Computed values

wurtzite beryllium oxide was studied in DFT (LDA), where its computed band gap equals 7.69 eV. As measured, it has a band gap of 10.59 eV (wurtzite).